- orthorhombic Ga2InAlAs3Sb (Amm2), +3% equibiaxial strain in (001): r²SCAN+SOC volume 26.5 Å³ per atom
- trigonal ZnMgSe2 (P3m1), external pressure of 1.5 GPa: PET-MAD-S 1.6 (machine-learned potential) volume 23.9 Å³ per atom
- tetragonal Al8As7Sb (P-4m2): GFN1-xTB (tight binding) (remark: without LO-TO splitting) highest zone-center phonon 358 cm⁻¹
- KGaTe2 (I4/mcm): GGA-PBEsol electron effective mass 0.25 electron masses
- La4Cd3Ga (R-3m): r²SCAN density 6.780 g/cm³, mean distance to the nearest neighbour 3.293 Å, lattice constant a 5.499 Å, lattice constant c 27.00 Å, mean distance from the Cd site to its 8 nearest neighbours 3.399 Å
- AgTlS (Pnma): B1WC computed band gap 1.16 eV
- orthorhombic YScN2 (Pmmn): r²SCAN+rVV10 (remark: doubtful: it includes the strain energy of another functional's geometry) formation energy -2.14 eV per atom
- cubic Zn2AgHf (F-43m): GGA-PBEsol volume 16.2 Å³ per atom
- MgVGe (P4/nmm): vdW-DF3-opt1 volume 16.3 Å³ per atom
- orthorhombic Pb2CGe (Fmm2): SevenNet-0 (machine-learned potential) formation energy 0.66 eV per atom
- orthorhombic Al3B2As5 (Imm2), +1.5% equibiaxial strain in (100): PET-MAD-S 1.6+D3(BJ) (machine-learned potential) (remark: without LO-TO splitting) highest zone-center phonon 587 cm⁻¹
- cubic GaZnZr (F-43m), cell parameters taken from ZrCuGa: vdW-DF-cx density of states within about 0.2 eV of the Fermi level 0.496 states/eV per atom, mean Fermi velocity 5.097 10⁵ m/s
- tetragonal CoRuZrP2 (I-4m2): GGA-PBEsol density of states within about 0.2 eV of the Fermi level 0.421 states/eV per atom, shear modulus (Hill average) 99.58 GPa, Young's modulus (Hill average) 260.4 GPa, elastic constant C11 360.9 GPa, elastic constant C12 150.0 GPa, elastic constant C13 159.2 GPa
- ThCr2Si2-type Ni2LaAs2, (001) in-plane biaxial strain of +1.5%, no out-of-plane cell relaxation: PET-MAD-S 1.6 (machine-learned potential) lowest optical phonon at the zone centre (negative if imaginary) -42.44 cm⁻¹
- orthorhombic SnRhIrMn (Pmmm): r²SCAN (remark: not the ground state) volume 15.5 Å³ per atom
- monoclinic Rb3CsI8 (Cm): r²SCAN (remark: without LO-TO splitting) highest zone-center phonon 150 cm⁻¹
- monoclinic GaInS3 (P2_1/m): HSE06+D3(BJ) electron effective mass 0.41 electron masses
- antiperovskite AlGd3C, (001) in-plane biaxial strain of -3.6%, no out-of-plane cell relaxation: optB88-vdW+U+SOC magnetic moment 4.23 μB per atom
- BaSrMg (F-43m): r²SCAN formation energy 0.15 eV per atom
- HfNiPtPd (Pmmm): r²SCAN formation energy -0.84 eV per atom
- orthorhombic Pd2Mg5Sr (Immm): HSE computed band gap 0.00 eV
- orthorhombic Sn2Ru3Si (Cmmm): GGA-PBEsol volume 15.1 Å³ per atom
- cubic Zn2LiRu (Fm-3m): PET-MAD-S 1.6 (machine-learned potential) formation energy -0.14 eV per atom
- monoclinic Al5Ni (C2/m): HSE computed band gap 0.00 eV
- cubic Re2VNb (Fm-3m): GGA-PBEsol (remark: without LO-TO splitting) highest zone-center phonon 264 cm⁻¹
- SrZrP2O8 (P-3m1): DFT-LDA elastic Debye temperature 486.2 K
- rhombohedral Ag3Cs3Sb2 (R-3m): r²SCAN static dielectric constant 11.8
- ScSi2 (Cmcm): PET-OMAD-S (machine-learned potential) lowest optical phonon at the zone centre (negative if imaginary) 159.1 cm⁻¹
- hexagonal Ti5Al (P-6m2), external pressure of 10 GPa: r²SCAN volume 15.9 Å³ per atom
- PdNi2AgCu2 (Cmmm): HSE computed band gap 0.00 eV
- OsO2 (P42/mnm), +3.6% shear strain between [110] and [001]: r²SCAN electron-phonon coupling constant λ 0.328, electrons' mean free path at 300 K 10.03 nm
- B19 PtV: LAK (remark: doubtful: the average over energy may be far from the value at the Fermi level itself, and can even change the other way) density of states within about 0.2 eV of the Fermi level 0.981 states/eV per atom